First-principles data

Calculations on the etch step *Ti + *NH2 + HF(g) → *Ti-F + NH3(g) (HF turning NH2 into NH3; once the site has reacted with 1 HF) on TiN(111), with a full layer of NH in the places of the next N (simulation cell with a 0.93 nm² cross-section parallel to the surface) with RPBE//r2SCAN+rVV10 (remark: not checked against measurements; a better way to the gas may need less) yield a product desorption energy of 0.11 eV.
Calculations on the reaction N-H* + HfCp(OMe)3 → N-Hf(C5H5)(OMe)2* + MeOH (HfCp(OMe)3 = (cyclopentadienyl)trimethoxohafnium) at a full inhibitor layer of acetic acid (bound by AcOH + NH2* → C2H3O2* + NH3; 4.3 per nm²), less one molecule per cell, on amorphous Si3N4 with 4.3×10¹⁴ cm⁻² NH2 and 4.3×10¹⁴ cm⁻² NH (cell footprint 1.16 nm²) with r2SCAN+rVV10 (remark: one patch of a glass that a learned potential made; the slab has a lower form) yield a transition-state H–O distance (reacting atoms) of 1.17 Å, a transition-state Hf–N distance (reacting atoms) of 2.33 Å, a transition-state N–H distance (reacting atoms) of 1.32 Å and a transition-state Hf–O distance (reacting atoms) of 2.29 Å.
With transition-state theory on optB88-vdW//r2SCAN+rVV10, we obtain for the reaction O-H* + Ru(cymene)(chd) → O-Ru(cymene)(chd·H)* (Ru(cymene)(chd) = (1,3-cyclohexadiene)(p-cymene)ruthenium) at a full inhibitor layer of (dimethylamino)trimethylsilane (bound by SiMe3(NMe2) + H* → SiC3H9* + C2H7N; 2.8 per nm²), less one molecule per cell, on amorphous SiO2 surface bearing 4.1 OH groups per nm² (1.45 nm² slab cell, gas phase at 10 Pa) (remark: not checked against measurements; an unconfirmed saddle; one patch of a glass that a learned potential made; the slab has a lower form; with estimated vibrations) an Arrhenius activation energy for reaction from the adsorbed state (250 °C) of 1.20 eV, a log10(k/s⁻¹) from the adsorbed state at 250 °C of 0.4, a log10 of the rate constant of the reverse reaction in s⁻¹ at 250 °C of 9.5 and a log10 of the forward turnover frequency in s⁻¹ at 250 °C, neglecting the reverse reaction of -3.9.
With r2SCAN-D4//ωB97X-D3(BJ), we obtain for the gas-phase dissociative electron attachment e⁻ + TiCl2(NMe2) → TiCl2 + NMe2⁻ (remark: not checked against measurements) a thermodynamic threshold (T = 0 K) of 3.10 eV.
Calculations on Sr2Pt2Cd (space group Immm) (r2SCAN structure, axes a < b < c) with DFT (r2SCAN) yield a Sharvin conductance per unit area through the (001) plane of 0.315 ×10¹⁵ S/m², a Sharvin conductance per unit area through the (100) plane of 0.502 ×10¹⁵ S/m², a Sharvin conductance per unit area through the (010) plane of 0.493 ×10¹⁵ S/m², a Sharvin conductance per unit area through the (110) plane of 0.517 ×10¹⁵ S/m², a Sharvin conductance per unit area through the (101) plane of 0.496 ×10¹⁵ S/m² and a Sharvin conductance per unit area through the (011) plane of 0.464 ×10¹⁵ S/m².
Calculations on CdLaPd (space group P-62m) (after r2SCAN structural relaxation) with r2SCAN + Boltzmann transport with a constant relaxation time (remark: this method missed its lab check on Hall coefficients for a constant mean free path) yield an ordinary Hall coefficient R_0 at 295 K in a weak field parallel to a (negative for electron-like carriers) of -3.83 ×10⁻¹⁰ m³/C, an initial slope dρ_H/dB of the ordinary Hall resistivity at 295 K for B ∥ c (negative if electron-like) of -1.68 ×10⁻¹⁰ m³/C and a direction-averaged ordinary low-field Hall coefficient R_H at 295 K (negative for electrons) of -3.11 ×10⁻¹⁰ m³/C.
Calculations on a (11-20)-cut slab of B4 (wurtzite, P63mc) ZnO with 10 cationic layers and vacuum on both sides (no adsorbates) with r2SCAN+rVV10 (remark: not checked against measurements) yield a layer-averaged cation Bader charge (cation layer 1 from the surface, mean of top and bottom) of 1.22 e, a layer-averaged cation Bader charge (cation layer 2 from the surface, mean of top and bottom) of 1.26 e, a layer-averaged cation Bader charge (cation layer 3 from the surface, mean of top and bottom) of 1.26 e, a layer-averaged cation Bader charge (cation layer 4 from the surface, mean of top and bottom) of 1.27 e and a layer-averaged cation Bader charge (cation layer 5 from the surface, mean of top and bottom) of 1.27 e.
With DFT (r2SCAN), we obtain for an O atom (bonded to 1 In, 1 Ga and 2 Zn; 3.85 Å from the defect) at an O vacancy holding two H (charge 0; as two H on metals; the missing O was bonded to 1 In and 2 Ga; nearest metals Ga at 2.0 Å, Ga at 2.0 Å, In at 2.4 Å, Zn at 2.9 Å and Zn at 3.0 Å) in amorphous-phase InGaZnO4 (remark: not checked against measurements; a learned potential made the glass; with the core hole its sign may differ) an initial-state ΔBE(O 1s) vs. the O mean in the defect-free film of -0.01 eV and an initial-state O 1s core-level binding energy shift relative to the same atom in the defect-free structure of -0.18 eV.
With hybrid DFT (HSE06), we obtain for Pd16S7 (space group I-43m) (after r2SCAN structural relaxation) a product of bulk resistivity and electron mean free path, ρ₀λ, for constant mean free path of 30.3 ×10⁻¹⁶ Ω m².
With optB88-vdW//PBE0-D3(BJ), we obtain for the gas-phase reaction BHF2 → BF2 + H (remark: not checked against measurements) a ΔH_rxn at 298 K of 442.2 kJ/mol.
With RPBE//r2SCAN+rVV10, we obtain for the ligand transfer O* + SF4 → O-SF3* + F*, which hands F to a top Co atom (originally bonded to 5 O) on bare CoO(100) (1.42 nm² cell) (remark: not checked against measurements; a higher saddle may lie on the way) a saddle-point energy relative to the separated reactants of 0.20 eV and a backward reaction barrier of 0.52 eV.
Calculations on the exchange equilibrium [Sn(OH)6]^2- + H2O2 <=> [Sn(HO2)(OH)5]^2- + H2O in aqueous medium (ligand, in any protonation state: peroxide) with ωB97M-V/SMD//B3LYP-D4 with no outer waters (remark: not checked against measurements, and ωB97M-V/SMD's mean absolute error on binding constants is 8.1 log units) yield a logarithm of the equilibrium constant (log_10 K) at 25 °C of 2.2 and a standard reaction Gibbs energy at 25 °C of -12.4 kJ/mol.
Calculations on gaseous Zr(allyl)Cl3⁺ (doublet, cation of: (allyl)trichlorozirconium) with ωB97X-D3(BJ) yield a max. Hirshfeld spin on any one Cl atom of 0.04.
Calculations on an O atom (bonded to 1 In, 1 Ga and 1 Zn; to 1 In and 3 Zn without the defect; 3.36 Å from the defect) at interstitial H (charge +1; as a hydroxyl; nearest metals Zn at 2.4 Å, In at 2.5 Å, Ga at 2.6 Å, Ga at 2.9 Å and In at 2.9 Å) in amorphous 3:1:2 indium-gallium-zinc oxide with DFT (r2SCAN) (remark: not checked against measurements; a learned potential made the glass; includes a lasting rearrangement of the glass; without the cell's charged background, about 0.2 eV higher per unit of positive charge; with the core hole its sign may differ) yield an initial-state ΔBE(O 1s) vs. the O mean in the defect-free film of -0.81 eV and an initial-state O 1s core-level binding energy shift relative to the same atom in the defect-free structure of -0.07 eV.
With RPBE//PBE0-D3(BJ), we obtain for the gas-phase reaction Al(C2H5)Cl2 → AlHCl2 + C2H4 (remark: the same calculation in ωB97M-V missed its lab check on main-group barriers) a one-step enthalpy of activation, 298 K of 141.7 kJ/mol.
Calculations on the etch step (*Ge)2(*SiH)SiH + HCl(g) → (*Ge)2SiHCl + *SiH2 (HCl breaking the Si-Si dimer bond; Ge in place of two of the site's Si neighbours) on H-terminated Si(100)-(2×1), one H per dimer atom (simulation cell with a 1.18 nm² cross-section parallel to the surface) with ωB97M-V//r2SCAN+rVV10 (remark: r2SCAN+rVV10 missed its lab check on barriers) yield a forward activation barrier starting from the adsorbed reactant of 1.50 eV, a saddle-point energy relative to the separated reactants of 1.34 eV, a backward reaction barrier of 2.39 eV and an overall energy barrier (largest energy rise from any state to any later state) of 1.50 eV.